Simulation summary

Q: What does LDA on r²SCAN+rVV10 geometries give for the Zr/o-Hf₀.₅Zr₀.₅O₂/Zr stack in short circuit ((001)-oriented Pca2_1 film, (0001)-oriented metal) (single-domain ordered-alloy slab with 8 cation planes, hexagonal close-packed zirconium strained to match it, abrupt contacts, P = 0 for cubic fluorite) (remark: not checked against measurements; the electrode is strained by up to 6.6%; an electrode reconstructed)?
A: The out-of-plane internal field E_int in the film (positive if parallel to the polarization) is 2.5 MV/cm.

Task: estimate the DFT-r2SCAN result for interstitial O at the asymmetric 35.4° grain boundary (1 -4 1)/(-11 -4 5) (Σ27) in bcc Mo (site ranked 3 of 87 from the most stable by a learned potential, 0.79 solute atoms per nm²).
Answer: shortest O-Mo contact 2.01 Å, Q_Bader of solute O -1.22 e and atomic volume of the O solute (Voronoi) 12.2 Å³

Task: estimate the optB86b-vdW on r²SCAN geometries result for vacancy-mediated migration of Co in TiAlN₂ in I4₁/amd, tetragonal (alloy with ordered site occupancy, diffusing atom at a N lattice site, forming a pair with a missing N atom) (remark: not checked against measurements; a lower path may be missing; activation energies built on it missed their lab check).
Answer: migration barrier in all three dimensions 3.37 eV and peak energy of the highest impurity–vacancy exchange step, measured from the most strongly bound impurity–vacancy pair 0.91 eV

Q: What does HSE06 on r²SCAN geometries give for an O atom (bonded to 1 Ga and 2 Zn; 3.97 Å from the defect) at interstitial H (charge -1; as H on metal; nearest metals Ga at 1.6 Å, Zn at 2.0 Å, Zn at 2.1 Å, Zn at 3.2 Å and Zn at 3.3 Å) in amorphous In-Ga-Zn oxide (In:Ga:Zn = 1:3:6) (remark: such values missed their lab check; a learned potential made the glass; usually not the lowest form at this charge)?
A: The ¹⁷O quadrupolar coupling constant C_Q is 5.08 MHz.

Q: What does r²SCAN+rVV10 give for the reaction N-H* + HfCl4 → N-HfCl3* + HCl on β-Si3N4(0001) with 6.0 Si-H and 6.0 NH per nm² (1.50 nm² cell) (remark: not checked against measurements)?
A: The ΔE_rxn (separated reactants → separated products) is 0.28 eV.

Q: What does r²SCAN ΔSCF on r²SCAN+rVV10 geometries give for a surface O atom (bonded to 5 Mg, and to Si of the adsorbate; 0.2 Å above the adsorbate-free surface's top heavy atom) beside intact adsorbed SiF4 on clean MgO(100) slab (adsorbed at a surface density of 0.71 × 10¹⁴ per cm²) (remark: its lab check passed, but had no case like this)?
A: The EB(O 1s) (adsorbate-free surface E_vac = 0, calibrated to one experimental line) is 536.33 eV, the O 1s binding energy shift relative to the substrate peak is 2.46 eV, the O 1s initial-state shift vs. the substrate line is 1.97 eV and the O 1s XPS shift due to final-state effects, measured from the substrate's own peak is 0.49 eV.

Q: What does DFT-r2SCAN give for an O atom (of a hydroxyl; neighbours Zn at 2.11 Å (which has 5 O), In at 2.24 Å (6 O), Zn at 2.48 Å (5 O); H at 0.988 Å; 0.99 Å from the defect) at interstitial H (charge -1; as a hydroxyl; nearest metals In at 2.5 Å, In at 2.5 Å, In at 2.7 Å, Zn at 2.8 Å and Zn at 2.8 Å) in amorphous InGaZnO4 (cooled at 3 K/ps) (remark: not checked against measurements; a learned potential made the glass; it may ionize in a larger cell; metals trap two of the electrons, and in HSE06 such forms are almost never as stable as charge +1; includes a lasting rearrangement of the glass; without the cell's charged background, about 0.2 eV higher per unit of positive charge; with the core hole its sign may differ)?
A: The O 1s BE shift (initial state only) vs. mean O BE of the defect-free film is 0.19 eV and the change in the atom's initial-state O 1s binding energy on introducing the defect is 0.77 eV.

Task: estimate the r²SCAN ΔSCF on r²SCAN+rVV10 geometries result for an Al atom (in CH3AlCl; bonded to C and Cl, and to 3 Ru of the surface) of reacted AlMeCl2 (split into CH3AlCl (on Ru) and Cl (on Ru)) on bare Ru(0001) (coverage 0.99 per nm²) (remark: not checked against measurements; other products may be lower).
Answer: core-level Al 2p3/2 binding-energy shift (relative to Al bonded to C and 2 Cl in gaseous AlMeCl2, after adding the adsorbate-free surface's work function) -4.07 eV, initial-state part of the Al 2p3/2 shift (relative to Al bonded to C and 2 Cl in gaseous AlMeCl2, after adding the adsorbate-free surface's work function) -0.74 eV and final-state (screening) part of the Al 2p3/2 shift (relative to Al bonded to C and 2 Cl in gaseous AlMeCl2, after adding the adsorbate-free surface's work function) -3.33 eV

Task: estimate the DFT-r2SCAN result for Cu_i in amorphous Ru₈₀P₂₀ (geometry-optimized from the largest cavities, site average) (remark: this method missed its lab check; a learned potential made the glass; other atoms move most in some hops; single hops understate the barrier to diffusion).
Answer: lowest single-hop migration barrier 1.04 eV

Q: What does rev-vdW-DF2//r²SCAN+rVV10 give for an inhibitor layer of 3-hexyne (bound by hexyne + H* → C6H11*) on wurtzite CoO(0001) with 5.7 bridging OH per nm² (a model of native cobalt oxide) (cell footprint 1.40 nm²) (remark: r2SCAN+rVV10 missed its lab check on layers' densities and losses; this layer may not form; this method nearly closes the oxide's gap)?
A: The maximum coverage before sites run out or added molecules gain over 0.5 eV less than the first is 2.8 molecules per nm².

Q: What does ωB97X-D3(BJ) give for an intermediate species in the gas-phase formation of Zr(SiClF₂)Cl₃ from ZrCl₄ and SiF₂ via insertion (singlet, both breaking and forming bonds present)?
A: The relative entropy at 298 K and 1 bar (vs. separated reactants) is -164.1 J/(mol K), the Zr–F bond length (additional bond between the reactants) is 2.29 Å, the Zr-F MBO (additional reactant–reactant bond) is 0.26 and the sum of Hirshfeld charges on the atoms of the first reactant is -0.02 e.

Q: What does DFT-HSE06 give for tetragonal (P42/nmc) ZrO₂ doped with Al on 6.25% of the cation sites, with compensating vacancies on 1.56% and uncompensated vacancies on 1.56% of the O sites (σ = 0, single SQS configuration, Zr₃₀Al₂O₆₂) (remark: the same calculation in r2SCAN+rVV10 missed its lab check)?
A: The ⟨ε^S⟩, static relative permittivity is 43.1, the lowest principal static dielectric constant at constant strain is 19.5, the intermediate principal value of the clamped static dielectric tensor is 45.7 and the largest principal static dielectric constant at fixed strain is 64.2.